Computed values

| crystal | symmetry | functional | polycrystalline transverse sound velocity [km/s] | Debye characteristic temperature from elastic data [K] |
|---|---|---|---|---|
| Mg2TeSe | P-4m2 | PBEsol | 1.911 | 207.0 |